DFT results

InGaZnO4 quenched into the amorphous state at 3 K ps⁻¹, In atom (neighbours O at 2.03, 2.11, 2.17 and 2.23 Å; H at 2.02 Å; nearest metal In at 3.14 Å; 2.02 Å from the defect) at an O vacancy holding one H (charge +1; as H on metal; the missing O was bonded to 3 In; nearest metals In at 2.1 Å, In at 2.1 Å, In at 2.2 Å, Zn at 2.9 Å and Ga at 3.4 Å) / r²SCAN (remark: such values missed their lab check, which had only other elements; a learned potential made the glass) / ¹¹⁵In quadrupolar coupling constant C_Q: 201 MHz / quadrupole asymmetry parameter η: 0.48